Computed values

According to B2GP-PLYP-D3(BJ)//ωB97X-D3(BJ), the removal of one chlorine atom from an isolated C2Cl4 molecule to leave CCl2CCl (parent molecule: tetrachloroethylene) (remark: not checked against measurements) has a D_0 of 3.78 eV.